Calculated properties

Compound & Symmetry & System & Theory & Remark & Result & experiment \\
\hline
hexagonal ordered NbAs$_{0.4}$P$_{0.6}$ & P$\bar{6}$m2, no. 187 & - & PBEsol & doubtful & resistivity from phonons at 300 K (in the basal plane) 33.87 μΩ cm; resistivity from phonons at 300 K (along c) 14.84 μΩ cm; electron-phonon coupling constant λ 0.086; electrons' mean free path at 300 K 20.83 nm & - \\
Y2ScZn & P4mm & - & r2SCAN & - & resistivity from phonons at 300 K (in the basal plane) 83.27 μΩ cm; resistivity from phonons at 300 K (along c) 146.0 μΩ cm; electron-phonon coupling constant λ 0.445; electrons' mean free path at 300 K 2.935 nm & - \\
tetragonal Ni$_{5}$SbSn & P4/mmm, no. 123 & at the lattice parameters of Pt$_{5}$SnSb & PBEsol & - & resistivity from phonons at 300 K (in the basal plane) 43.76 μΩ cm; resistivity from phonons at 300 K (along c) 27.72 μΩ cm; electron-phonon coupling constant λ 0.327; electrons' mean free path at 300 K 4.452 nm & - \\
hexagonal GeNbPd & P$\bar{6}$m2, no. 187 & - & r2SCAN & - & resistivity from phonons at 300 K (in the basal plane) 53.05 μΩ cm; resistivity from phonons at 300 K (along c) 45.33 μΩ cm; electron-phonon coupling constant λ 0.789; electrons' mean free path at 300 K 2.691 nm & - \\
trigonal ordered Zr$_{0.5}$Ti$_{0.25}$Hf$_{0.25}$N & P3m1, no. 156 & - & r2SCAN & - & resistivity from phonons at 300 K (in the basal plane) 39.16 μΩ cm; resistivity from phonons at 300 K (along c) 13.36 μΩ cm; electron-phonon coupling constant λ 0.439; electrons' mean free path at 300 K 6.869 nm & - \\
tetragonal ordered Y$_{2}$Si$_{0.5}$Ge$_{0.5}$S & I$\bar{4}$m2, no. 119 & - & r2SCAN & doubtful & resistivity from phonons at 300 K (in the basal plane) 34.98 μΩ cm; resistivity from phonons at 300 K (along c) 32.19 μΩ cm; electron-phonon coupling constant λ 0.117; electrons' mean free path at 300 K 19.48 nm & - \\
hexagonal AuZn$_{3}$ & P6$_{3}$/mmc, no. 194 & - & r2SCAN & - & resistivity from phonons at 300 K (in the basal plane) 6.227 μΩ cm; resistivity from phonons at 300 K (along c) 5.953 μΩ cm; electron-phonon coupling constant λ 0.381; electrons' mean free path at 300 K 15.82 nm & - \\
rhombohedral N$_{6}$Nb$_{2}$Ta$_{3}$Ti & R32, no. 155 & - & r2SCAN & - & resistivity from phonons at 300 K (in the basal plane) 46.51 μΩ cm; resistivity from phonons at 300 K (along c) 23.09 μΩ cm; electron-phonon coupling constant λ 0.359; electrons' mean free path at 300 K 5.927 nm & - \\
tetragonal AlCaIr$_{2}$Nb & I$\bar{4}$m2, no. 119 & - & r2SCAN & - & resistivity from phonons at 300 K (in the basal plane) 54.84 μΩ cm; resistivity from phonons at 300 K (along c) 45.60 μΩ cm; electron-phonon coupling constant λ 0.532; electrons' mean free path at 300 K 3.240 nm & - \\
trigonal BaSi2 & P-3m1 & +1.5% biaxial strain in the (0001) plane & r2SCAN & - & resistivity from phonons at 300 K (in the basal plane) 28.91 μΩ cm; resistivity from phonons at 300 K (along c) 56.00 μΩ cm; electron-phonon coupling constant λ 0.379; electrons' mean free path at 300 K 8.301 nm & - \\
rhombohedral BaCu$_{2}$Rh & R3m, no. 160 & - & r2SCAN & - & resistivity from phonons at 300 K (in the basal plane) 8.972 μΩ cm; resistivity from phonons at 300 K (along c) 52.30 μΩ cm; electron-phonon coupling constant λ 0.210; electrons' mean free path at 300 K 13.26 nm & - \\
tetragonal As$_{4}$CuZr$_{2}$ & P$\bar{4}$m2, no. 115 & - & r2SCAN & - & resistivity from phonons at 300 K (in the basal plane) 13.16 μΩ cm; resistivity from phonons at 300 K (along c) 102.6 μΩ cm; electron-phonon coupling constant λ 0.299; electrons' mean free path at 300 K 11.36 nm & - \\
tetragonal IrMo$_{2}$Ni & I4/mmm, no. 139 & - & r2SCAN & - & resistivity from phonons at 300 K (in the basal plane) 22.20 μΩ cm; resistivity from phonons at 300 K (along c) 57.27 μΩ cm; electron-phonon coupling constant λ 1.132; electrons' mean free path at 300 K 5.485 nm & - \\
trigonal Ga$_{2}$Ge$_{2}$Y & P$\bar{3}$m1, no. 164 & at the lattice parameters of YAl$_{2}$Ge$_{2}$ & PBEsol & - & resistivity from phonons at 300 K (in the basal plane) 26.29 μΩ cm; resistivity from phonons at 300 K (along c) 56.81 μΩ cm; electron-phonon coupling constant λ 0.585; electrons' mean free path at 300 K 5.996 nm & - \\
LaSnO & P4/nmm & - & PBEsol & doubtful & resistivity from phonons at 300 K (in the basal plane) 26.08 μΩ cm; electron-phonon coupling constant λ 0.532 & - \\
Li2CuAs & P63/mmc & - & PBEsol & - & resistivity from phonons at 300 K (in the basal plane) 18.55 μΩ cm; resistivity from phonons at 300 K (along c) 70.98 μΩ cm; electron-phonon coupling constant λ 0.162; electrons' mean free path at 300 K 18.72 nm & - \\
BaCuSn3 & I4mm & - & r2SCAN & - & resistivity from phonons at 300 K (in the basal plane) 12.18 μΩ cm; resistivity from phonons at 300 K (along c) 78.11 μΩ cm; electron-phonon coupling constant λ 0.303; electrons' mean free path at 300 K 13.86 nm & - \\
La2AgIn3 & P3m1 & - & PBEsol & doubtful & resistivity from phonons at 300 K (in the basal plane) 34.23 μΩ cm; resistivity from phonons at 300 K (along c) 111.9 μΩ cm; electron-phonon coupling constant λ 0.086; electrons' mean free path at 300 K 20.63 nm & - \\
tetragonal AlPd$_{5}$ & P4/mmm, no. 123 & - & PBEsol & - & resistivity from phonons at 300 K (in the basal plane) 9.905 μΩ cm; resistivity from phonons at 300 K (along c) 13.97 μΩ cm; electron-phonon coupling constant λ 0.318; electrons' mean free path at 300 K 11.51 nm & - \\
HfNiC & P-62m & - & PBEsol & doubtful & resistivity from phonons at 300 K (in the basal plane) 128.8 μΩ cm; resistivity from phonons at 300 K (along c) 57.23 μΩ cm; electron-phonon coupling constant λ 0.181; electrons' mean free path at 300 K 8.039 nm & - \\
tetragonal Au$_{3}$Cu & P4/mmm, no. 123 & - & PBEsol & - & resistivity from phonons at 300 K (in the basal plane) 2.841 μΩ cm; resistivity from phonons at 300 K (along c) 3.118 μΩ cm; electron-phonon coupling constant λ 0.186; electrons' mean free path at 300 K 30.51 nm & Au3Cu (disordered fcc (A1), Fm-3m): resistivity 2.3 μΩ cm (298 K, phonon part only, residual resistivity subtracted) \\
Pt3Zn & P4/mmm & - & r2SCAN & - & resistivity from phonons at 300 K (in the basal plane) 8.139 μΩ cm; resistivity from phonons at 300 K (along c) 16.87 μΩ cm; electron-phonon coupling constant λ 0.428; electrons' mean free path at 300 K 9.454 nm & - \\
rhombohedral CInMo$_{2}$ & R3m, no. 160 & - & r2SCAN & - & resistivity from phonons at 300 K (in the basal plane) 18.81 μΩ cm; resistivity from phonons at 300 K (along c) 50.47 μΩ cm; electron-phonon coupling constant λ 0.581; electrons' mean free path at 300 K 5.386 nm & - \\
hexagonal InMg$_{3}$ & P6$_{3}$/mmc, no. 194 & - & PBEsol & - & resistivity from phonons at 300 K (in the basal plane) 9.186 μΩ cm; resistivity from phonons at 300 K (along c) 8.595 μΩ cm; electron-phonon coupling constant λ 0.420; electrons' mean free path at 300 K 12.07 nm & - \\
Ru2CuAl3 & P3m1 & - & r2SCAN & - & resistivity from phonons at 300 K (in the basal plane) 35.75 μΩ cm; resistivity from phonons at 300 K (along c) 305.6 μΩ cm; electron-phonon coupling constant λ 0.552; electrons' mean free path at 300 K 4.034 nm & - \\
TiWN & P31m & - & r2SCAN & - & resistivity from phonons at 300 K (in the basal plane) 56.10 μΩ cm; resistivity from phonons at 300 K (along c) 27.49 μΩ cm; electron-phonon coupling constant λ 0.446; electrons' mean free path at 300 K 4.200 nm & - \\
hexagonal Ag$_{2}$SbTe & P$\bar{6}$m2, no. 187 & - & r2SCAN & - & resistivity from phonons at 300 K (in the basal plane) 30.82 μΩ cm; resistivity from phonons at 300 K (along c) 26.14 μΩ cm; electron-phonon coupling constant λ 0.946; electrons' mean free path at 300 K 4.105 nm & - \\
tetragonal AgCuHfPt & I$\bar{4}$m2, no. 119 & at the lattice parameters of HfPtPdCu & r2SCAN & - & resistivity from phonons at 300 K (in the basal plane) 21.55 μΩ cm; resistivity from phonons at 300 K (along c) 51.07 μΩ cm; electron-phonon coupling constant λ 0.253; electrons' mean free path at 300 K 9.355 nm & - \\
Ca2Rh3Sb & R-3m & - & r2SCAN & - & resistivity from phonons at 300 K (in the basal plane) 42.60 μΩ cm; resistivity from phonons at 300 K (along c) 24.83 μΩ cm; electron-phonon coupling constant λ 0.390; electrons' mean free path at 300 K 5.940 nm & - \\
hexagonal BRu & P6$_{3}$/mmc, no. 194 & - & r2SCAN & - & resistivity from phonons at 300 K (in the basal plane) 6.610 μΩ cm; resistivity from phonons at 300 K (along c) 36.91 μΩ cm; electron-phonon coupling constant λ 0.269; electrons' mean free path at 300 K 12.74 nm & - \\
trigonal BC$_{2}$Zr$_{6}$ & P$\bar{3}$1m, no. 162 & - & r2SCAN & - & resistivity from phonons at 300 K (in the basal plane) 31.99 μΩ cm; resistivity from phonons at 300 K (along c) 46.39 μΩ cm; electron-phonon coupling constant λ 0.302; electrons' mean free path at 300 K 5.296 nm & - \\
SrAuZn2Ge & I4mm & - & r2SCAN & - & resistivity from phonons at 300 K (in the basal plane) 17.83 μΩ cm; resistivity from phonons at 300 K (along c) 10.19 μΩ cm; electron-phonon coupling constant λ 0.366; electrons' mean free path at 300 K 11.32 nm & - \\